Computed values

## carbon (C) [No. 166], (0001)-plane biaxial strain: -0.8%
GFN1-xTB (tight binding) results
E_strain: 5.270 meV per atom
mean in-plane stress (negative in compression): -12.35 GPa

## cubic perovskite CsCdF3 [Pm-3m], +2% biaxial strain in the (001) plane
r2SCAN results
conduction-band effective mass: 0.42 mₑ